Compound; Space group; Case; Method; Remark; Result
YCuOTe (0 0 1); P4/nmm; half a plane of Cu termination above Te, from the bulk band edges; HSE06; -; valence band maximum below the vacuum level 5.14 eV
wurtzite AlN; P63mc; interstitial H next to interstitial N; r2SCAN; H_i–N_i(-4) may not be converged; (-2/-4) transition level above the valence band 4.79 eV
Ca7CuPt2O12 (0 0 1); C2; O termination above 2 Ca, from the bulk band edges; HSE06; -; valence band maximum below the vacuum level 4.37 eV
CsB9H14 (0 1 0); P-1; H termination above BH2, from the bulk band edges; r2SCAN; -; valence band maximum below the vacuum level 5.89 eV